Relaxed structures from a DFT study of AlH(N(CH3)2)2 adsorbed on Al-terminated D023-ZrAl3(110)

They can include metastable forms and reference structures, such as a clean host or a free molecule. Learned potentials proposed many of the starting structures, and made any amorphous part.

A slab (Al67C4H13N2Zr18), relaxed in rev-vdW-DF2 with the first 48 atoms held:
104
Lattice="12.1265 0 0 -0.2084 12.1247 0 0 0 25" pbc="T T F"
Al 6.063 0 6
Al 0.993 1.01 6
Al 8.05 2.021 6
Al 2.979 3.031 6
Al 10.036 4.042 6
Al 4.966 5.052 6
Al -0.104 6.062 6
Al 6.952 7.073 6
Al 1.882 8.083 6
Al 8.938 9.094 6
Al 3.869 10.104 6
Al 10.925 11.114 6
Al 3.529 0.505 7.417
Zr 10.662 1.439 7.417
Zr 5.437 2.602 7.417
Al 0.444 3.537 7.417
Al 7.502 4.546 7.417
Zr 2.508 5.481 7.417
Zr 9.41 6.644 7.417
Al 4.416 7.579 7.417
Al 11.474 8.588 7.417
Zr 6.481 9.523 7.417
Zr 1.256 10.685 7.417
Al 8.389 11.62 7.417
Al 6.063 0 8.834
Al 0.993 1.01 8.834
Al 8.05 2.021 8.834
Al 2.979 3.031 8.834
Al 10.036 4.042 8.834
Al 4.966 5.052 8.834
Al -0.104 6.062 8.834
Al 6.952 7.073 8.834
Al 1.882 8.083 8.834
Al 8.938 9.094 8.834
Al 3.869 10.104 8.834
Al 10.925 11.114 8.834
Zr 3.451 0.581 10.25
Al 10.584 1.516 10.25
Al 5.515 2.525 10.25
Zr 0.522 3.46 10.25
Zr 7.423 4.623 10.25
Al 2.43 5.558 10.25
Al 9.488 6.567 10.25
Zr 4.495 7.502 10.25
Zr 11.396 8.665 10.25
Al 6.403 9.599 10.25
Al 1.334 10.608 10.25
Zr 8.467 11.543 10.25
Al 6.064 0.001 11.574
Al 8.058 2.024 11.586
Al 10.035 4.032 11.585
Al 12.02 6.053 11.569
Al 1.879 8.081 11.584
Al 3.876 10.104 11.629
Al 0.999 1.025 11.697
Al 2.97 3.021 11.712
Al 4.976 5.073 11.725
Al 6.925 7.062 11.729
Al 8.934 9.097 11.705
Al 10.902 11.096 11.726
Zr 5.458 2.61 13.04
Zr 2.492 5.484 13.046
Zr 9.404 6.62 13.039
Zr 1.275 10.677 12.988
Zr 10.681 1.414 13.091
Zr 6.468 9.547 13.07
Al 3.515 0.551 13.296
Al 11.397 8.649 13.337
Al 0.508 3.471 13.393
Al 7.429 4.616 13.427
Al 4.418 7.59 13.45
Al 8.504 11.526 13.516
Al 6.107 0.029 14.209
Al 8.062 2.021 14.239
Al 10.027 4.019 14.236
Al 11.99 6.023 14.204
Al 1.796 7.999 14.298
Al 3.881 10.204 14.435
Al 1.043 1.015 14.476
Al 2.981 3.01 14.523
Al 4.959 5.084 14.546
Al 8.928 9.054 14.505
Al 6.915 7.069 14.552
Al 11.029 11.069 14.752
Al 1.411 10.176 15.725
H 1.508 8.434 16
H 3.357 0.399 16.372
N 3.243 10.396 16.411
H 11.182 8.561 16.623
N 11.847 10.581 16.638
H 3.617 8.346 16.862
C 3.562 11.715 16.994
H 0.456 0.465 17.116
H 4.656 11.86 17.064
C 3.812 9.342 17.281
C 11.202 9.426 17.3
H 4.906 9.472 17.362
H 10.162 9.673 17.58
C 11.871 11.723 17.575
H 10.845 12.034 17.839
H 3.143 11.802 18.014
H 11.751 9.142 18.216
H 3.379 9.391 18.297
H 0.281 11.46 18.505

A slab (Al67C4H13N2Zr18), relaxed in rev-vdW-DF2 with the first 48 atoms held:
104
Lattice="12.1265 0 0 -0.2084 12.1247 0 0 0 25" pbc="T T F"
Al 6.063 0 6
Al 0.993 1.01 6
Al 8.05 2.021 6
Al 2.979 3.031 6
Al 10.036 4.042 6
Al 4.966 5.052 6
Al -0.104 6.062 6
Al 6.952 7.073 6
Al 1.882 8.083 6
Al 8.938 9.094 6
Al 3.869 10.104 6
Al 10.925 11.114 6
Al 3.529 0.505 7.417
Zr 10.662 1.439 7.417
Zr 5.437 2.602 7.417
Al 0.444 3.537 7.417
Al 7.502 4.546 7.417
Zr 2.508 5.481 7.417
Zr 9.41 6.644 7.417
Al 4.416 7.579 7.417
Al 11.474 8.588 7.417
Zr 6.481 9.523 7.417
Zr 1.256 10.685 7.417
Al 8.389 11.62 7.417
Al 6.063 0 8.834
Al 0.993 1.01 8.834
Al 8.05 2.021 8.834
Al 2.979 3.031 8.834
Al 10.036 4.042 8.834
Al 4.966 5.052 8.834
Al -0.104 6.062 8.834
Al 6.952 7.073 8.834
Al 1.882 8.083 8.834
Al 8.938 9.094 8.834
Al 3.869 10.104 8.834
Al 10.925 11.114 8.834
Zr 3.451 0.581 10.25
Al 10.584 1.516 10.25
Al 5.515 2.525 10.25
Zr 0.522 3.46 10.25
Zr 7.423 4.623 10.25
Al 2.43 5.558 10.25
Al 9.488 6.567 10.25
Zr 4.495 7.502 10.25
Zr 11.396 8.665 10.25
Al 6.403 9.599 10.25
Al 1.334 10.608 10.25
Zr 8.467 11.543 10.25
Al 1.879 8.086 11.547
Al 6.065 0.008 11.589
Al 8.04 2.02 11.587
Al 10.036 4.046 11.572
Al 12.02 6.066 11.643
Al 3.87 10.106 11.585
Al 0.989 1.006 11.69
Al 2.972 3.018 11.699
Al 4.994 5.066 11.724
Al 6.962 7.069 11.709
Al 8.965 9.102 11.733
Al 10.906 11.091 11.724
Zr 10.632 1.439 13.035
Zr 2.515 5.495 12.995
Zr 6.483 9.549 13.04
Zr 1.264 10.661 13.044
Zr 5.419 2.624 13.098
Zr 9.434 6.62 13.075
Al 0.49 3.484 13.318
Al 4.528 7.504 13.327
Al 3.467 0.539 13.402
Al 8.454 11.555 13.413
Al 7.4 4.634 13.508
Al 11.448 8.595 13.453
Al 6.063 0.011 14.244
Al 8.031 2.024 14.239
Al 10.008 4.024 14.203
Al 1.945 8.073 14.156
Al 3.881 10.091 14.229
Al 0.961 0.994 14.466
Al -0.076 5.993 14.465
Al 6.975 7.112 14.513
Al 10.913 11.09 14.545
Al 2.948 2.961 14.566
Al 8.966 9.104 14.554
Al 4.917 5.114 14.718
Al 2.356 5.213 15.765
H 2.442 3.484 16.186
H 4.008 7.63 16.327
N 0.582 5.695 16.443
H 12.061 3.672 16.575
N 4.107 5.521 16.613
H 1.036 7.756 16.754
C 11.995 4.607 17.149
C 4.339 6.902 17.084
C 0.493 6.932 17.248
H 4.457 3.545 17.318
H 10.927 4.865 17.273
H 5.412 7.08 17.279
H 11.568 7.248 17.363
C 4.585 4.582 17.652
H 5.658 4.754 17.851
H 3.786 7.091 18.023
H 0.304 4.436 18.15
H 0.926 6.785 18.254
H 4.033 4.724 18.6

A slab (Al67C4H13N2Zr18), relaxed in rev-vdW-DF2 with the first 48 atoms held:
104
Lattice="12.1265 0 0 -0.2084 12.1247 0 0 0 25" pbc="T T F"
Al 6.063 0 6
Al 0.993 1.01 6
Al 8.05 2.021 6
Al 2.979 3.031 6
Al 10.036 4.042 6
Al 4.966 5.052 6
Al -0.104 6.062 6
Al 6.952 7.073 6
Al 1.882 8.083 6
Al 8.938 9.094 6
Al 3.869 10.104 6
Al 10.925 11.114 6
Al 3.529 0.505 7.417
Zr 10.662 1.439 7.417
Zr 5.437 2.602 7.417
Al 0.444 3.537 7.417
Al 7.502 4.546 7.417
Zr 2.508 5.481 7.417
Zr 9.41 6.644 7.417
Al 4.416 7.579 7.417
Al 11.474 8.588 7.417
Zr 6.481 9.523 7.417
Zr 1.256 10.685 7.417
Al 8.389 11.62 7.417
Al 6.063 0 8.834
Al 0.993 1.01 8.834
Al 8.05 2.021 8.834
Al 2.979 3.031 8.834
Al 10.036 4.042 8.834
Al 4.966 5.052 8.834
Al -0.104 6.062 8.834
Al 6.952 7.073 8.834
Al 1.882 8.083 8.834
Al 8.938 9.094 8.834
Al 3.869 10.104 8.834
Al 10.925 11.114 8.834
Zr 3.451 0.581 10.25
Al 10.584 1.516 10.25
Al 5.515 2.525 10.25
Zr 0.522 3.46 10.25
Zr 7.423 4.623 10.25
Al 2.43 5.558 10.25
Al 9.488 6.567 10.25
Zr 4.495 7.502 10.25
Zr 11.396 8.665 10.25
Al 6.403 9.599 10.25
Al 1.334 10.608 10.25
Zr 8.467 11.543 10.25
Al 8.044 2.027 11.586
Al 10.04 4.043 11.552
Al 12.019 6.059 11.642
Al 1.884 8.079 11.557
Al 3.874 10.106 11.583
Al 5.852 12.122 11.586
Al 1.012 1.035 11.724
Al 2.959 3.021 11.725
Al 4.973 5.063 11.717
Al 6.945 7.064 11.701
Al 8.96 9.106 11.727
Al 10.929 11.119 11.685
Zr 10.646 1.456 13.042
Zr 5.431 2.584 13.044
Zr 1.279 10.683 13.035
Zr 2.497 5.497 13.05
Zr 9.41 6.623 13.067
Zr 6.49 9.517 13.061
Al 3.461 0.571 13.419
Al 0.469 3.52 13.413
Al 7.409 4.591 13.356
Al 4.483 7.516 13.395
Al 11.413 8.643 13.389
Al 8.471 11.534 13.469
Al 8.033 2.01 14.235
Al 9.97 4.029 14.173
Al 1.919 8.097 14.176
Al 3.886 10.107 14.233
Al 5.857 12.116 14.239
Al -0.079 6.096 14.432
Al 10.968 11.143 14.45
Al 1 1.04 14.545
Al 2.945 3.03 14.546
Al 4.964 5.052 14.53
Al 6.93 7.041 14.477
Al 8.92 9.069 14.696
Al 9.721 6.715 16.06
N 11.65 6.236 16.397
H 11.027 4.2 16.615
H 0.458 8.135 16.628
N 9.235 8.601 16.623
H 11.124 9.574 16.756
H 0.609 4.508 17.025
H 7.249 7.892 16.976
C 11.714 4.924 17.083
H 8.931 5.804 17.131
C 0.412 7.158 17.13
H 1.438 6.75 17.171
C 10.197 9.464 17.334
C 7.995 8.563 17.431
H 7.544 9.57 17.498
H 9.769 10.473 17.487
H 11.418 5.024 18.141
H 0.059 7.309 18.166
H 10.448 9.048 18.326
H 8.206 8.186 18.446
